Calculated properties

Crystal	Symmetry	Case	Method	Calculated bandgap [eV]	measured
Cu3Au-type NbIr$_3$(311) surface	-	t$_{film}$ = 7.0 Å	HSE	0.00	-
KAt (potassium astatide)	Fm$\bar{3}$m, no. 225	(001) face, t$_{film}$ = 14.4 Å	HSE	4.01	-
ScHfZr$_2$	Pnma, no. 62	-	HSE	0.00	-
ScInSe$_2$	R$\bar{3}$m, no. 166	-	HSE	0.56	-
Na$_2$Li$_2$ZrS$_2$O$_2$	C2/m, no. 12	-	HSE	2.59	-
Pd$_4$Ag	Immm, no. 71	-	HSE	0.00	-
Pb$_5$CdS$_6$(10$\bar{1}$0) surface	P$\bar{3}$m1, no. 164	t$_{film}$ = 7.1 Å	HISS+SOC	1.54	-
Pb$_5$S$_3$Te$_2$	R$\bar{3}$m, no. 166	-	r²SCAN	0.71	-
Ni$_2$CuAl$_4$	R$\bar{3}$m, no. 166	-	HSE	0.00	-
Zr3Ru2Si4	C2/m	(010) surface, 8.0 Å film	HSE12	0.00	-
Ge3Te4	-	(001) film, about 12 Å thick	HSE	0.00	-
SrPd$_2$Ge$_2$(100) surface	I4/mmm, no. 139	t$_{film}$ = 6.6 Å	r²SCAN	0.00	bulk SrPd2Ge2 (ThCr2Si2 type, I4/mmm): band gap = 0 eV (a metal, no gap)
Sc2RuIn	P4/mmm	(110) surface, 9.2 Å film	GGA-PBEsol	0.00	-
Ta5Rh	P4/mmm	-	HSE	0.00	-
FeRhCoGa(110) surface	F$\bar{4}$3m, no. 216	t$_{film}$ = 8.2 Å	HISS	0.00	-
CaSnSe2	P4/mmm	-	MS2	0.00	-
CsNiBr3	P63/mmc	(11-20) surface, 11.1 Å film	GGA-PBEsol	0.20	-
TiTaSn	I4/mmm	(001) surface, 14.6 Å film	r²SCAN	0.00	-
YHSe2	P21/m	sheet, 1 layer	vdW-DF2	1.91	-
Al$_2$PAs(11$\bar{2}$0) surface	R$\bar{3}$m, no. 166	t$_{film}$ = 3.6 Å	HSE	0.81	-
Zn$_5$SSe$_3$Te(11$\bar{2}$0) surface	R3m, no. 160	t$_{film}$ = 4.0 Å	PBEsol+D3(BJ)	2.92	-
KCuCl$_2$	R$\bar{3}$m, no. 166	-	HSE	4.85	-
Ta$_5$Mo$_4$(110) surface	I4/mmm, no. 139	t$_{film}$ = 13.6 Å	r²SCAN	0.00	-
Sn$_3$As$_2$S$_6$(10$\bar{1}$1) surface	P$\bar{3}$, no. 147	t$_{film}$ = 4.4 Å	GGA-PBEsol	0.42	-
BaY$_3$Ru	P6$_3$/mmc, no. 194	-	HSE	0.00	-
Li2AuSn2	I41/amd	-	r²SCAN+SOC	0.00	-
Ti$_2$IrGe$_2$	C2/m, no. 12	-	HSE	0.00	-
InAl3GaSb5	Cm	-	r²SCANh	1.45	-
Pb$_4$S$_3$Se(010) surface	P2$_1$/m, no. 11	t$_{film}$ = 6.3 Å	DFT-LDA	0.70	-
YO (yttrium(II) oxide)	R$\bar{3}$m, no. 166	(11$\bar{2}$0) face, t$_{film}$ = 10.7 Å	HISS+SOC	0.00	-
CaPd$_2$Sn	P6$_3$/mmc, no. 194	-	HSE12	0.00	-
SrZrO$_3$ (strontium zirconium trioxide)	C2/c, no. 15	(110) face, t$_{film}$ = 11.1 Å	optB88-vdW	2.27	-